First-principles data

[DFT-r2SCAN] hafnon (HfSiO4), interstitial Cl (remark: the spin is unsure; a lower state may be missing; this charge state isn't settled): local moment on the Cl atom (charge +4, in its PAW sphere) = 0.28 μB, local moment on the Cl atom (charge 0, in its PAW sphere) = 0.30 μB